* hexagonal 2H-MoS2 (P63/mmc) with Mo sites 4.17% occupied by Ru (7.7×10²⁰ dopants/cm³), layered bulk, q = 0 dopants in a periodic supercell, cell fixed at the host r2SCAN+rVV10 lattice, dopant site mm2, spin-orbit coupling not included: HSE06 on r2SCAN+rVV10 geometries (remark: not checked against measurements; another form is close in energy, and other methods may prefer it; the valence band edge is ill-defined) calculated Ē_IB − E_VBM of the lowest in-gap impurity band 0.16 eV, calculated EIB,bottom − EV for the lowest impurity band in the gap 0.10 eV, calculated lowest gap impurity band, upper edge above the VBM 0.21 eV, filling of the lowest impurity band in the gap 100 %, localisation on the Ru atom of the lowest in-gap impurity band 16 %, percentage of the lowest in-gap impurity band on the neighbors of Ru 12 %
* MgZnO2:Ge (space group Pmc2₁) with Ge substituting 6.25% of Mg, [Ge_Mg] = 1.3×10²¹ cm⁻³, ordered-alloy model without spin-orbit coupling, periodic arrangement of neutral dopant atoms, undoped bulk r2SCAN cell dimensions: LAK on r2SCAN geometries (remark: not checked against measurements; the valence band edge is ill-defined) calculated Ē_IB − E_VBM of the lowest in-gap impurity band 0.14 eV, calculated EIB,bottom − EV for the lowest impurity band in the gap 0.05 eV, calculated lowest gap impurity band, upper edge above the VBM 0.23 eV, filling of the lowest impurity band in the gap 100 %, localisation on the Ge atom of the lowest in-gap impurity band 0.0 %, percentage of the lowest in-gap impurity band on the neighbors of Ge 21 %
* β-Ga2O3 (C2/m) with I on 5.56% of the O sites (3.2×10²¹ cm⁻³), periodic array of neutral dopants, site beside 3 Ga (1 of them tetrahedral), at the undoped r2SCAN lattice, no spin-orbit coupling: r²SCAN (remark: not checked against measurements; the valence band edge is ill-defined) calculated Ē_IB − E_VBM of the lowest in-gap impurity band 0.18 eV, calculated EIB,bottom − EV for the lowest impurity band in the gap -0.36 eV, calculated lowest gap impurity band, upper edge above the VBM 0.60 eV, filling of the lowest impurity band in the gap 100 %, localisation on the I atom of the lowest in-gap impurity band 33 %, percentage of the lowest in-gap impurity band on the neighbors of I 6 %